{"compound": "Cs3TlMn2Cl9", "space_group": "P-3m1", "method": "r2SCAN+U+rVV10", "net spin moment [μB/atom]": 0.00}
{"compound": "Sc5ZrAl4", "space_group": "P4/mmm", "method": "r2SCAN", "net spin moment [μB/atom]": 0.00}
{"compound": "triclinic Ni₂GaSeS₂", "space_group": "P1", "method": "r2SCAN", "net spin moment [μB/atom]": 0.00}
{"compound": "rhombohedral strontium uranium nitride (SrUN₂)", "space_group": "R3̄m", "method": "r2SCAN", "net spin moment [μB/atom]": 0.00}